First-principles data

At the hybrid DFT (HSE06) level, Br substituting for I in Mo3S3I (space group R-3) (1 in 4) (remark: doubtful: the cell isn't fully relaxed) shows a ΔE_sub of -0.56 eV.